We ran LAK on r2SCAN geometries on a Zn atom (bonded to 4 O at 1.92 to 2.01 Å) in low-density amorphous structure of InGaZnO₄ at 5.24 grams per cubic centimetre (defect-free, quenched sample 8) (remark: such values missed their lab check; a learned potential made the glass) and found that its quadrupole coupling C_Q of ⁶⁷Zn is 18.2 MHz.
We ran HSE06 on r2SCAN geometries on a Zn atom (bonded to 4 O; 3.56 Å from the defect) at an O vacancy (charge +2; the missing O was bonded to 1 In and 3 Zn; nearest metals Zn at 1.9 Å, In at 2.6 Å, Zn at 2.7 Å, Zn at 2.7 Å and Zn at 3.1 Å) in amorphous In-Zn mixed oxide with a molar In-to-Zn ratio of 1:3 (remark: such values missed their lab check; a learned potential made the glass) and found that its quadrupole coupling C_Q of ⁶⁷Zn is 14.0 MHz.
When a Zn atom (bonded to 4 O at 1.89 to 2.22 Å) in a-In–Ga–Zn–O with cation ratio In:Ga:Zn = 2:2:1 (defect-free, quenched sample 2) is calculated with r2SCAN meta-GGA (remark: such values missed their lab check; a learned potential made the glass), the quadrupole coupling C_Q of ⁶⁷Zn is 23.4 MHz and the field-gradient asymmetry η is 0.71.
When a Zn atom (bonded to 4 O; 2.90 Å from the defect) at an O vacancy (charge +2; the missing O was bonded to 3 In; nearest metals In at 2.3 Å, In at 2.6 Å, In at 2.6 Å, Zn at 2.9 Å and In at 2.9 Å) in a-In–Ga–Zn–O with cation ratio In:Ga:Zn = 5:1:3 is calculated with LAK on r2SCAN geometries (remark: such values missed their lab check; a learned potential made the glass), the quadrupole coupling C_Q of ⁶⁷Zn is 42.4 MHz.
We ran r2SCAN meta-GGA on a Zn atom (bonded to 5 O at 1.93 to 2.41 Å) in amorphous In-Zn oxide (In:Zn = 1:1) (defect-free, quenched sample 1) (remark: such values missed their lab check; a learned potential made the glass) and found that its quadrupole coupling C_Q of ⁶⁷Zn is 21.7 MHz and its field-gradient asymmetry η is 0.74.